First-principles data

* substitutional N on the O site in amorphous Ga-Zn-O (Ga:Zn = 1:5), charge 0, with N bonded to Zn at 1.91 Å, Zn at 1.94 Å, Zn at 1.96 Å, Zn at 2.09 Å: DFT-r2SCAN (remark: a learned potential made the glass) Bader charge q_Bader of that N -1.22 e
* substitutional N on the O site in amorphous In-Zn-O (In:Zn = 1:1), net charge 0, bond distances: N-Zn 1.95 Å, N-In 2.12/2.15 Å: DFT-r2SCAN (remark: a learned potential made the glass) Bader charge q_Bader of that N -1.13 e
* substitutional N on the O site in amorphous Ga-Zn-O (Ga:Zn = 5:1), charge state 0, N–Ga bond lengths 1.89, 1.95 and 1.98 Å: DFT-r2SCAN (remark: a learned potential made the glass) Bader charge q_Bader of that N -1.18 e
* N_O defect in a-In-Ga-Zn-O with a cation ratio of In:Ga:Zn = 1:1:2, charge 0, with N bonded to Zn at 1.96 Å, In at 2.17 Å, In at 2.18 Å, In at 2.27 Å: DFT-r2SCAN (remark: a learned potential made the glass) Bader charge q_Bader of that N -1.22 e
* substitutional N at the O site in low-density amorphous InGaZnO4 (ρ = 5.24 g/cm³), net defect charge 0, nitrogen forming bonds of 1.86 and 1.89 Å to gallium and 1.96 Å to zinc: DFT-r2SCAN (remark: a learned potential made the glass) Bader charge q_Bader of that N -1.17 e
* substitutional N on the O site in amorphous In-Ga-O (In:Ga = 1:1), charge state 0, N–In bond lengths 2.08, 2.08 and 2.11 Å: DFT-r2SCAN (remark: a learned potential made the glass) Bader charge q_Bader of that N -1.10 e
* N_O defect in a-In-Ga-Zn-O with a cation ratio of In:Ga:Zn = 1:4:1, charge 0, with N bonded to Zn at 1.96 Å, Ga at 1.99 Å, In at 2.40 Å: DFT-r2SCAN (remark: a learned potential made the glass) Bader charge q_Bader of that N -1.11 e
* N_O defect in a-In-Ga-Zn-O with a cation ratio of In:Ga:Zn = 3:1:1, charge state 0, N–In bond lengths 2.07, 2.10 and 2.14 Å: DFT-r2SCAN (remark: a learned potential made the glass) Bader charge q_Bader of that N -1.11 e
* substitutional N on the O site in amorphous In-Ga-O (In:Ga = 3:1), net defect charge 0, nitrogen forming bonds of 1.89 and 1.91 Å to gallium and 2.19 Å to indium: DFT-r2SCAN (remark: a learned potential made the glass) Bader charge q_Bader of that N -1.20 e
* N_O defect in a-In-Ga-Zn-O with a cation ratio of In:Ga:Zn = 2:2:1, charge 0, with N bonded to Ga at 1.91 Å, Zn at 1.98 Å, In at 2.14 Å: DFT-r2SCAN (remark: a learned potential made the glass) Bader charge q_Bader of that N -1.14 e
* N on O's site in amorphous In-Ga oxide (In:Ga = 1:2), charge 0, with N bonded to Ga at 1.91 Å, Ga at 1.93 Å, Ga at 2.02 Å: DFT-r2SCAN (remark: a learned potential made the glass) Bader charge q_Bader of that N -1.18 e
* N_O defect in a-In-Ga-Zn-O with a cation ratio of In:Ga:Zn = 4:2:3, charge 0, with N bonded to Ga at 1.92 Å, Zn at 2.07 Å, Zn at 2.13 Å, In at 2.30 Å: DFT-r2SCAN (remark: a learned potential made the glass) Bader charge q_Bader of that N -1.24 e